Within optB88-vdW//r²SCAN+rVV10, the reaction C4H9O2* + H2O → C4H10O2 + OH* at a full inhibitor layer of butanal (bound by butanal + H* → C4H9O*; 3.0 per nm²) on hydroxylated m-ZrO2(-111), bridging OH coverage 4.5 nm⁻² (1.33 nm² cell) (remark: r2SCAN+rVV10 missed its lab check on layers' densities and losses; a higher saddle may lie on the way) is found to have a reaction barrier from the adsorbed state of 1.26 eV and an apparent barrier (transition state vs. separated reactants) of 0.02 eV.